First-principles data

crystal & symmetry & case & method & remark & formation enthalpy [eV] \\
\hline
V3W2Al & No. 123 & neutral vanadium-on-Al antisite, pure-element reservoirs, 24-atom supercell & r²SCAN & - & 0.70 \\
SrMg2ScAu4 & No. 166 & neutral Au-on-Mg antisite (Au(Mg)), pure-element reservoirs, 32-atom supercell & HSE & doubtful: it includes the strain energy of another functional's geometry & 0.33 \\
Ti2V8GeSi5 & No. 1 & neutral H interstitial defect (H(i)), pure-element reservoirs, 32-atom supercell & r²SCAN & - & -0.27 \\
Ca4NBiSe & No. 63 & neutral H interstitial defect (H(i)), pure-element reservoirs, 28-atom supercell & HSE & doubtful: it includes the strain energy of another functional's geometry & 0.92 \\
HfTi4C2N3 & No. 12 & neutral N-site vacancy (V(N)) (next to 1 Hf and 5 Ti), pure-element reservoirs, 30-atom supercell & PET-OMat-S (machine-learned potential) & - & 2.78 \\
Zr3InC & No. 221 & neutral In-site vacancy (V(In)), pure-element reservoirs, 40-atom supercell & PET-MAD-S 1.6 (machine-learned potential) & - & 3.93 \\
TlGeVCl6 & P312 & neutral V interstitial, 27-atom cell, from the pure elements & r2SCAN+rVV10 & doubtful: it includes the strain energy of another functional's geometry & -1.71 \\
Mg3Zn4O7 & No. 44 & neutral O-site vacancy (V(O)) (site 3 of 4), pure-element reservoirs, 28-atom supercell & HSE & doubtful: it includes the strain energy of another functional's geometry & 4.51 \\
ordered InP0.875As0.125 & No. 47 & neutral native P interstitial (P(i)), pure-element reservoirs, 32-atom supercell & HSE & doubtful: it includes the strain energy of another functional's geometry & 0.34 \\
CsB3H3 & Fm-3m & neutral B vacancy, 28-atom cell, from the pure elements & GGA-PBEsol & - & 3.01 \\
WIr7 & No. 225 & neutral Ir-on-W antisite (Ir(W)), W-rich environment, 32 atoms per supercell & r²SCAN & - & 1.46 \\
WTi2C2Si & No. 156 & neutral H interstitial defect (H(i)), pure-element reservoirs, 48-atom supercell & N12 & doubtful: it includes the strain energy of another functional's geometry & 0.79 \\
Cs2Te3 & No. 71 & neutral native Cs interstitial (Cs(i)), Cs-rich environment, 35 atoms per supercell & LDA & doubtful: it includes the strain energy of another functional's geometry & -0.31 \\
Sr3HfFe2O9 & No. 164 & neutral Sr-site vacancy (V(Sr)) (site 2 of 2), pure-element reservoirs, 45-atom supercell & HSE & doubtful: it includes the strain energy of another functional's geometry & 9.02 \\
TaWIr6 & No. 123 & neutral Ir-on-Ta antisite (Ir(Ta)), pure-element reservoirs, 32-atom supercell & HSE & doubtful: it includes the strain energy of another functional's geometry & 3.81 \\
CaTi2IrO8 & No. 65 & neutral O-site vacancy (V(O)) (next to 2 Ti), pure-element reservoirs, 24-atom supercell & r²SCAN & - & 0.74 \\
TiV2WSi8 & No. 3 & neutral vanadium-site vacancy (v(V)) (10-fold site), pure-element reservoirs, 36-atom supercell & r²SCAN & - & 3.28 \\
In7GaSe4S4 & No. 1 & neutral native Se interstitial (Se(i)), pure-element reservoirs, 32-atom supercell & rVV10 & - & 1.24 \\
SnGe15 & Cm & neutral Li interstitial, 48-atom cell, Sn-rich & GGA-PBEsol & doubtful: it relaxed to a cell whose proportions differ from the given one's by over 8% & -0.07 \\
Sr2GeO4 & I4/mmm & neutral Sr vacancy, 35-atom cell, from the pure elements & GGA-PBEsol & - & 8.57 \\
Pt4SSe7 & P3m1 & neutral H interstitial, 36-atom cell, from the pure elements & r2SCAN+D3(BJ)-ATM & - & 0.75 \\
Hf4InC2As & No. 187 & neutral native In interstitial (In(i)), pure-element reservoirs, 32-atom supercell & HSE & doubtful: it includes the strain energy of another functional's geometry & 2.29 \\
Sr2Au3Zn4Al & No. 115 & neutral native Au interstitial (Au(i)), pure-element reservoirs, 30-atom supercell & GGA-PBEsol & doubtful: it relaxed to a cell whose proportions differ from the given one's by over 8% & 0.60 \\
BeCu2I4 & No. 121 & neutral Be-site vacancy (V(Be)), pure-element reservoirs, 35-atom supercell & PET-OMat-S+D3(BJ) (machine-learned potential) & - & 1.35 \\
Ti3MnPd4 & No. 123 & neutral Ti-site vacancy (V(Ti)) (14-fold site), pure-element reservoirs, 32-atom supercell & SevenNet-0 (machine-learned potential) & - & 2.84 \\
K3MnH5 & No. 140 & neutral H-site vacancy (V(H)) (1-fold site), pure-element reservoirs, 36-atom supercell & LDA & not the ground state; doubtful: it includes the strain energy of another functional's geometry & 1.15 \\
TiCu9In2 & No. 12 & neutral Ti-on-In antisite (Ti(In)), pure-element reservoirs, 36-atom supercell & r2SCAN+rVV10 & - & -0.36 \\
Ga6Al2P3As5 & No. 6 & neutral As-on-Al antisite (As(Al)) (site 2 of 2), pure-element reservoirs, 32-atom supercell & mBEEF & doubtful: it includes the strain energy of another functional's geometry & 2.89 \\
RbScIn2Cl6 & No. 146 & neutral Sc-on-In antisite (Sc(In)) (site 2 of 2), pure-element reservoirs, 40-atom supercell & optB88-vdW & doubtful: it includes the strain energy of another functional's geometry & -1.02 \\
In5AlAs6 & No. 2 & neutral In-on-Al antisite (In(Al)), pure-element reservoirs, 48-atom supercell & OFR2 & doubtful: it includes the strain energy of another functional's geometry & 0.07 \\
Hf2AlN & No. 166 & neutral Hf-site vacancy (V(Hf)), pure-element reservoirs, 28-atom supercell & optB86b-vdW & doubtful: it includes the strain energy of another functional's geometry & 2.72 \\
ordered Cd0.2Zn0.8Te & No. 82 & neutral native Te interstitial (Te(i)), pure-element reservoirs, 30-atom supercell & GGA-PBEsol & - & 2.24 \\